Calculated properties

At the r2SCAN+U level, Ni3Fe4(PO4)6 (space group P-1) shows an antiferromagnetic ordering temperature of 52 K, a T$_{ord}$ (mean field) of 79 K, a θ$_{CW}$ of -91 K, a magnon bandwidth W of 11 meV, a fastest spin-wave speed of 4.1 km s⁻¹ and a minimum magnon velocity v$_{min}$ of 2.1 km s⁻¹. At the DFT-r2SCAN level, tetragonal Sr$_5$Rh$_2$Sb (space group I4/mcm) shows a plasma frequency ω$_p$ of 1.67 eV, a Fermi velocity v$_F$ (rms) of 2.72 ×10⁵ m/s, a figure of merit ρ$_{0λ}$ of 55.2 ×10⁻¹⁶ Ω m², a plasma frequency along the direction where it is lowest of 1.61 eV, an ω$_p$,max of 1.77 eV and a ρ × λ (best axis) of 50.8 ×10⁻¹⁶ Ω m². At the r2SCAN+rVV10 level, Li₂TlPSe₄ (space group I4̄2m, tetragonal) shows a K/μ of 2.17, a longitudinal sound velocity of 3.16 km s⁻¹, a transverse sound velocity of 1.69 km s⁻¹, an average elastic wave velocity v$_m$ of 1.89 km s⁻¹, a θ$_D$ of 194 K and a minimum lattice thermal conductivity of 0.43 W/mK. According to DFT-HSE06, CuMgO2 (space group I41/amd) has a largest magnitude of the magnetisation integrated over one Cu-centred atomic sphere of 0.73 μB and a largest magnitude of the magnetisation integrated over one O-centred atomic sphere of 0.14 μB. According to r2SCAN+U+rVV10, monoclinic K$_2$VCl$_4$F$_2$ (space group C2/m) has a mean V spin magnetic moment including the spin polarization it induces of 1 μB. At the DFT-r2SCAN level, VRu (space group Pmma) shows a V–Ru nearest-neighbor distance of 2.49 angstrom and a first-neighbor distance r(V–V) of 2.50 angstrom. According to DFT-r2SCAN, hexagonal PtZn$_2$Al (space group P6$_3$/mmc) has a C$_{11}$ of 236 GPa, a C$_{12}$ of 115 GPa, a C$_{13}$ of 82.7 GPa, a C$_{33}$ of 206 GPa and a C$_{44}$ of 42.6 GPa. According to r2SCAN shifted to the HSE06 gap, orthorhombic NaBaAlS$_3$ (space group Pnma) has a refractive index along the a axis at 589 nm of 2.12, a refractive index n$_b$ at 589 nm of 2.10 and a n (E ∥ c, λ = 589 nm) of 2.10.